Computed values

N5NbY4 in C2/m, #12; DFT (r2SCAN); minimum ħω_p over polarizations 3.44 eV; median-to-maximum ratio of the plasma frequencies along the three principal axes 0.89; solar absorptivity of a planar surface 55 %; visible light transmittance of a film 200 nm thick 5 %; −ε′/ε″ (555 nm) 0.00; reflectance at 555 nm 13 %
Nb3O16Ti3W2 in C2, #5; DFT (r2SCAN); minimum ħω_p over polarizations 0.52 eV; median-to-maximum ratio of the plasma frequencies along the three principal axes 0.20; solar absorptivity of a planar surface 70 %; visible light transmittance of a film 10 nm thick 74 %; −ε′/ε″ (633 nm) 0.00; reflectance at 633 nm 16 %
La3Th4N7 in R3; DFT (r2SCAN); minimum ħω_p over polarizations 4.47 eV; median-to-maximum ratio of the plasma frequencies along the three principal axes 1; solar absorptivity of a planar surface 45 %; visible light transmittance of a film 10 nm thick 88 %; −ε′/ε″ (633 nm) 0.15; reflectance at 633 nm 22 %
MgN2Nb in I41/amd, #141; DFT (r2SCAN); minimum ħω_p over polarizations 2.59 eV; median-to-maximum ratio of the plasma frequencies along the three principal axes 1; solar absorptivity of a planar surface 47 %; visible light transmittance of a film 10 nm thick 57 %; −ε′/ε″ (633 nm) 0.00; reflectance at 633 nm 52 %
AsCuLaO in P4/nmm, #129; DFT (r2SCAN); minimum ħω_p over polarizations 0.84 eV; median-to-maximum ratio of the plasma frequencies along the three principal axes 1; solar absorptivity of a planar surface 62 %; visible light transmittance of a film 200 nm thick 7 %; −ε′/ε″ (555 nm) 0.00; reflectance at 555 nm 28 %
Hf12Li3MgN16 in C2/m, #12; DFT (r2SCAN); minimum ħω_p over polarizations 1.59 eV; median-to-maximum ratio of the plasma frequencies along the three principal axes 1; solar absorptivity of a planar surface 44 %; visible light transmittance of a film 10 nm thick 80 %; −ε′/ε″ (633 nm) 1.06; reflectance at 633 nm 63 %
FeMoO9Sr3W in P4mm, #99, wavelength: 555, thickness: 200; DFT (r2SCAN); minimum ħω_p over polarizations 0.00 eV; median-to-maximum ratio of the plasma frequencies along the three principal axes 1; energy width ΔE of the transparent range above the lowest plasmon resonance 0.00 eV; reflectance at 555 nm 13 %; −ε′/ε″ (555 nm) 0.00; lightness in CIE L*a*b* colour space 44
Cu4Ge4Li5Mg2 in F-43m, #216; r²SCAN+rVV10; minimum ħω_p over polarizations 5.27 eV; median-to-maximum ratio of the plasma frequencies along the three principal axes 1; solar absorptivity of a planar surface 37 %